Simulation summary

Calculations on nickel orthovanadate (Cmce) with r²SCAN+U shifted to the HSE06 gap yield an optical absorption edge at 1 μm⁻¹ (direct transitions only) of 4.01 eV, a calculated offset of the absorption onset above the band gap of 0.11 eV, an optical absorption edge at 10 μm⁻¹ (direct transitions only) of 4.28 eV, an absorption coefficient at 589 nm from direct transitions of 0.00 per μm and a theoretical maximum power conversion efficiency of a 0.5 μm thick solar cell from direct absorption of 0.0 %.
Calculations on NaAg3Cl4 (I-42m) with r²SCAN+rVV10 shifted to the HSE06 gap yield an optical absorption edge at 1 μm⁻¹ (direct transitions only) of 3.30 eV, a calculated offset of the absorption onset above the band gap of 0.51 eV, an optical absorption edge at 10 μm⁻¹ (direct transitions only) of 4.73 eV, an absorption coefficient at 589 nm from direct transitions of 0.00 per μm and a theoretical maximum power conversion efficiency of a 0.5 μm thick solar cell from direct absorption of 1.8 %.
Calculations on TlLaCr2O8 (P4/nnc) with r²SCAN shifted to the HSE06 gap yield an optical absorption edge at 1 μm⁻¹ (direct transitions only) of 3.84 eV, a calculated offset of the absorption onset above the band gap of 0.09 eV, an optical absorption edge at 10 μm⁻¹ (direct transitions only) of 3.99 eV, an absorption coefficient at 589 nm from direct transitions of 0.00 per μm and a theoretical maximum power conversion efficiency of a 0.5 μm thick solar cell from direct absorption of 0.2 %.
With r²SCAN+rVV10 shifted to the HSE06 gap, we obtain for Cs3RhCl6 (C2/m) an optical absorption edge at 1 μm⁻¹ (direct transitions only) of 3.75 eV, a calculated offset of the absorption onset above the band gap of 0.13 eV, an optical absorption edge at 10 μm⁻¹ (direct transitions only) of 5.01 eV, an absorption coefficient at 589 nm from direct transitions of 0.00 per μm and a theoretical maximum power conversion efficiency of a 0.5 μm thick solar cell from direct absorption of 0.4 %.
With r²SCAN shifted to the HSE06 gap, we obtain for Ca3Cd2O5 (C2/m) an optical absorption edge at 1 μm⁻¹ (direct transitions only) of 3.82 eV, a calculated offset of the absorption onset above the band gap of 0.72 eV, an optical absorption edge at 10 μm⁻¹ (direct transitions only) of 4.33 eV, an absorption coefficient at 589 nm from direct transitions of 0.00 per μm and a theoretical maximum power conversion efficiency of a 0.5 μm thick solar cell from direct absorption of 0.2 %.
Calculations on C11H13CrNO5S (P-1) with r²SCAN+rVV10 shifted to the HSE06 gap yield an optical absorption edge at 1 μm⁻¹ (direct transitions only) of 3.19 eV, a calculated offset of the absorption onset above the band gap of 0.02 eV, an optical absorption edge at 10 μm⁻¹ (direct transitions only) of 3.41 eV, an absorption coefficient at 589 nm from direct transitions of 0.00 per μm and a theoretical maximum power conversion efficiency of a 0.5 μm thick solar cell from direct absorption of 2.8 %.
Calculations on LiNbSiO5 (C2/c) with r²SCAN shifted to the HSE06 gap yield an optical absorption edge at 1 μm⁻¹ (direct transitions only) of 4.95 eV, a calculated offset of the absorption onset above the band gap of 0.39 eV, an optical absorption edge at 10 μm⁻¹ (direct transitions only) of 5.10 eV, an absorption coefficient at 589 nm from direct transitions of 0.00 per μm and a theoretical maximum power conversion efficiency of a 0.5 μm thick solar cell from direct absorption of 0.0 %.
With r²SCAN+rVV10 shifted to the HSE06 gap, we obtain for K2BeSnCl6 (R3) an optical absorption edge at 1 μm⁻¹ (direct transitions only) of 5.10 eV, a calculated offset of the absorption onset above the band gap of 0.09 eV, an optical absorption edge at 10 μm⁻¹ (direct transitions only) of 5.12 eV, an absorption coefficient at 589 nm from direct transitions of 0.00 per μm and a theoretical maximum power conversion efficiency of a 0.5 μm thick solar cell from direct absorption of 0.0 %.
With r²SCAN shifted to the HSE06 gap, we obtain for Cm2O2(SO4) (C2/c) an optical absorption edge at 1 μm⁻¹ (direct transitions only) of 6.18 eV, a calculated offset of the absorption onset above the band gap of 0.24 eV, an optical absorption edge at 10 μm⁻¹ (direct transitions only) of 6.31 eV, an absorption coefficient at 589 nm from direct transitions of 0.00 per μm and a theoretical maximum power conversion efficiency of a 0.5 μm thick solar cell from direct absorption of 0.0 %.
Calculations on K2NaAg3(CN)6 (P-31m) with r²SCAN shifted to the HSE06 gap yield an optical absorption edge at 1 μm⁻¹ (direct transitions only) of 3.67 eV, a calculated offset of the absorption onset above the band gap of 0.00 eV, an optical absorption edge at 10 μm⁻¹ (direct transitions only) of 3.80 eV, an absorption coefficient at 589 nm from direct transitions of 0.00 per μm and a theoretical maximum power conversion efficiency of a 0.5 μm thick solar cell from direct absorption of 0.6 %.
With r²SCAN shifted to the HSE06 gap, we obtain for Cd2PdF8 (C2/m) an optical absorption edge at 1 μm⁻¹ (direct transitions only) of 4.21 eV, a calculated offset of the absorption onset above the band gap of 0.14 eV, an optical absorption edge at 10 μm⁻¹ (direct transitions only) of 4.54 eV, an absorption coefficient at 589 nm from direct transitions of 0.00 per μm and a theoretical maximum power conversion efficiency of a 0.5 μm thick solar cell from direct absorption of 0.0 %.
With r²SCAN+rVV10 shifted to the HSE06 gap, we obtain for C23H38N2O (C2) an optical absorption edge at 1 μm⁻¹ (direct transitions only) of 6.15 eV, a calculated offset of the absorption onset above the band gap of 0.49 eV, an optical absorption edge at 10 μm⁻¹ (direct transitions only) of 6.65 eV, an absorption coefficient at 589 nm from direct transitions of 0.00 per μm and a theoretical maximum power conversion efficiency of a 0.5 μm thick solar cell from direct absorption of 0.0 %.
Calculations on ditin trioxide (R-3) with r²SCAN+rVV10 shifted to the HSE06 gap yield an optical absorption edge at 1 μm⁻¹ (direct transitions only) of 3.54 eV, a calculated offset of the absorption onset above the band gap of 0.32 eV, an optical absorption edge at 10 μm⁻¹ (direct transitions only) of 3.85 eV, an absorption coefficient at 589 nm from direct transitions of 0.00 per μm and a theoretical maximum power conversion efficiency of a 0.5 μm thick solar cell from direct absorption of 1.0 %.
With r²SCAN+rVV10 shifted to the HSE06 gap, we obtain for Ca2Al(OH)6I·2H2O (P1) an optical absorption edge at 1 μm⁻¹ (direct transitions only) of 5.66 eV, a calculated offset of the absorption onset above the band gap of 0.13 eV, an optical absorption edge at 10 μm⁻¹ (direct transitions only) of 6.07 eV, an absorption coefficient at 589 nm from direct transitions of 0.00 per μm and a theoretical maximum power conversion efficiency of a 0.5 μm thick solar cell from direct absorption of 0.0 %.
With r²SCAN+rVV10 shifted to the HSE06 gap, we obtain for C9H23N3Si (P-1) an optical absorption edge at 1 μm⁻¹ (direct transitions only) of 5.54 eV, a calculated offset of the absorption onset above the band gap of 0.20 eV, an optical absorption edge at 10 μm⁻¹ (direct transitions only) of 6.68 eV, an absorption coefficient at 589 nm from direct transitions of 0.00 per μm and a theoretical maximum power conversion efficiency of a 0.5 μm thick solar cell from direct absorption of 0.0 %.
With r²SCAN+U shifted to the HSE06 gap, we obtain for alpha-cobalt(II) orthosilicate an optical absorption edge at 1 μm⁻¹ (direct transitions only) of 4.42 eV, a calculated offset of the absorption onset above the band gap of 0.28 eV, an optical absorption edge at 10 μm⁻¹ (direct transitions only) of 5.68 eV, an absorption coefficient at 589 nm from direct transitions of 0.00 per μm and a theoretical maximum power conversion efficiency of a 0.5 μm thick solar cell from direct absorption of 0.0 %.
With r²SCAN shifted to the HSE06 gap, we obtain for LiBiMo2O8 (I-4) an optical absorption edge at 1 μm⁻¹ (direct transitions only) of 4.08 eV, a calculated offset of the absorption onset above the band gap of 0.54 eV, an optical absorption edge at 10 μm⁻¹ (direct transitions only) of 4.08 eV, an absorption coefficient at 589 nm from direct transitions of 0.00 per μm and a theoretical maximum power conversion efficiency of a 0.5 μm thick solar cell from direct absorption of 0.0 %.
Calculations on Li4Lu2O5 (Cmmm) with r²SCAN shifted to the HSE06 gap yield an optical absorption edge at 1 μm⁻¹ (direct transitions only) of 4.56 eV, a calculated offset of the absorption onset above the band gap of 0.14 eV, an optical absorption edge at 10 μm⁻¹ (direct transitions only) of 5.75 eV, an absorption coefficient at 589 nm from direct transitions of 0.00 per μm and a theoretical maximum power conversion efficiency of a 0.5 μm thick solar cell from direct absorption of 0.0 %.
Calculations on ytterbium orthochromite (Pnma) with r²SCAN+U shifted to the HSE06 gap yield an optical absorption edge at 1 μm⁻¹ (direct transitions only) of 3.58 eV, a calculated offset of the absorption onset above the band gap of 0.02 eV, an optical absorption edge at 10 μm⁻¹ (direct transitions only) of 3.62 eV, an absorption coefficient at 589 nm from direct transitions of 0.00 per μm and a theoretical maximum power conversion efficiency of a 0.5 μm thick solar cell from direct absorption of 0.9 %.
Calculations on LiBiB2O5 (C2/c) with r²SCAN shifted to the HSE06 gap yield an optical absorption edge at 1 μm⁻¹ (direct transitions only) of 5.21 eV, a calculated offset of the absorption onset above the band gap of 0.40 eV, an optical absorption edge at 10 μm⁻¹ (direct transitions only) of 5.65 eV, an absorption coefficient at 589 nm from direct transitions of 0.00 per μm and a theoretical maximum power conversion efficiency of a 0.5 μm thick solar cell from direct absorption of 0.0 %.
With r²SCAN+rVV10 shifted to the HSE06 gap, we obtain for Cs2PtBr3Cl (Amm2) an optical absorption edge at 1 μm⁻¹ (direct transitions only) of 4.49 eV, a calculated offset of the absorption onset above the band gap of 1.35 eV, an optical absorption edge at 10 μm⁻¹ (direct transitions only) of 4.96 eV, an absorption coefficient at 589 nm from direct transitions of 0.00 per μm and a theoretical maximum power conversion efficiency of a 0.5 μm thick solar cell from direct absorption of 0.1 %.
Calculations on RbLaMnWO6 (P2_1) with r²SCAN+U shifted to the HSE06 gap yield an optical absorption edge at 1 μm⁻¹ (direct transitions only) of 3.44 eV, a calculated offset of the absorption onset above the band gap of 0.24 eV, an optical absorption edge at 10 μm⁻¹ (direct transitions only) of 3.66 eV, an absorption coefficient at 589 nm from direct transitions of 0.00 per μm and a theoretical maximum power conversion efficiency of a 0.5 μm thick solar cell from direct absorption of 1.5 %.
Calculations on LaY15O24 (C2) with r²SCAN shifted to the HSE06 gap yield an optical absorption edge at 1 μm⁻¹ (direct transitions only) of 5.62 eV, a calculated offset of the absorption onset above the band gap of 0.10 eV, an optical absorption edge at 10 μm⁻¹ (direct transitions only) of 6.36 eV, an absorption coefficient at 589 nm from direct transitions of 0.00 per μm and a theoretical maximum power conversion efficiency of a 0.5 μm thick solar cell from direct absorption of 0.0 %.
With r²SCAN+rVV10 shifted to the HSE06 gap, we obtain for C16H10CdN4O4S2 (P-1) an optical absorption edge at 1 μm⁻¹ (direct transitions only) of 3.75 eV, a calculated offset of the absorption onset above the band gap of 0.06 eV, an optical absorption edge at 10 μm⁻¹ (direct transitions only) of 4.01 eV, an absorption coefficient at 589 nm from direct transitions of 0.00 per μm and a theoretical maximum power conversion efficiency of a 0.5 μm thick solar cell from direct absorption of 0.4 %.
Calculations on CaAcPuO6 (P-31c) with r²SCAN shifted to the HSE06 gap yield an optical absorption edge at 1 μm⁻¹ (direct transitions only) of 3.24 eV, a calculated offset of the absorption onset above the band gap of 0.04 eV, an optical absorption edge at 10 μm⁻¹ (direct transitions only) of 3.52 eV, an absorption coefficient at 589 nm from direct transitions of 0.00 per μm and a theoretical maximum power conversion efficiency of a 0.5 μm thick solar cell from direct absorption of 2.6 %.
With r²SCAN+rVV10 shifted to the HSE06 gap, we obtain for Fr2CdBr2Cl2 (I4/mmm) an optical absorption edge at 1 μm⁻¹ (direct transitions only) of 4.32 eV, a calculated offset of the absorption onset above the band gap of 0.31 eV, an optical absorption edge at 10 μm⁻¹ (direct transitions only) of 5.10 eV, an absorption coefficient at 589 nm from direct transitions of 0.00 per μm and a theoretical maximum power conversion efficiency of a 0.5 μm thick solar cell from direct absorption of 0.0 %.
Calculations on NaTa(AsO4)2 (C2/m) with r²SCAN shifted to the HSE06 gap yield an optical absorption edge at 1 μm⁻¹ (direct transitions only) of 4.76 eV, a calculated offset of the absorption onset above the band gap of 0.78 eV, an optical absorption edge at 10 μm⁻¹ (direct transitions only) of 5.51 eV, an absorption coefficient at 589 nm from direct transitions of 0.00 per μm and a theoretical maximum power conversion efficiency of a 0.5 μm thick solar cell from direct absorption of 0.0 %.
Calculations on Ni(PF6)2 (P-1) with r²SCAN+U+rVV10 shifted to the HSE06 gap yield an optical absorption edge at 1 μm⁻¹ (direct transitions only) of 6.58 eV, a calculated offset of the absorption onset above the band gap of 0.22 eV, an optical absorption edge at 10 μm⁻¹ (direct transitions only) of 8.16 eV, an absorption coefficient at 589 nm from direct transitions of 0.00 per μm and a theoretical maximum power conversion efficiency of a 0.5 μm thick solar cell from direct absorption of 0.0 %.
With r²SCAN+U shifted to the HSE06 gap, we obtain for MnVF5·2H2O (Imma) an optical absorption edge at 1 μm⁻¹ (direct transitions only) of 4.22 eV, a calculated offset of the absorption onset above the band gap of 0.68 eV, an optical absorption edge at 10 μm⁻¹ (direct transitions only) of 6.27 eV, an absorption coefficient at 589 nm from direct transitions of 0.00 per μm and a theoretical maximum power conversion efficiency of a 0.5 μm thick solar cell from direct absorption of 0.1 %.
With r²SCAN+U shifted to the HSE06 gap, we obtain for FrCoO2 (Cmcm) an optical absorption edge at 1 μm⁻¹ (direct transitions only) of 3.82 eV, a calculated offset of the absorption onset above the band gap of 0.05 eV, an optical absorption edge at 10 μm⁻¹ (direct transitions only) of 3.87 eV, an absorption coefficient at 589 nm from direct transitions of 0.00 per μm and a theoretical maximum power conversion efficiency of a 0.5 μm thick solar cell from direct absorption of 0.2 %.
Calculations on double perovskite Ca2AlNbO6 with r²SCAN shifted to the HSE06 gap yield an optical absorption edge at 1 μm⁻¹ (direct transitions only) of 5.28 eV, a calculated offset of the absorption onset above the band gap of 0.18 eV, an optical absorption edge at 10 μm⁻¹ (direct transitions only) of 5.45 eV, an absorption coefficient at 589 nm from direct transitions of 0.00 per μm and a theoretical maximum power conversion efficiency of a 0.5 μm thick solar cell from direct absorption of 0.0 %.
With r²SCAN+rVV10 shifted to the HSE06 gap, we obtain for FrAg2Br3 (Cmcm) an optical absorption edge at 1 μm⁻¹ (direct transitions only) of 3.24 eV, a calculated offset of the absorption onset above the band gap of 0.07 eV, an optical absorption edge at 10 μm⁻¹ (direct transitions only) of 4.15 eV, an absorption coefficient at 589 nm from direct transitions of 0.00 per μm and a theoretical maximum power conversion efficiency of a 0.5 μm thick solar cell from direct absorption of 2.6 %.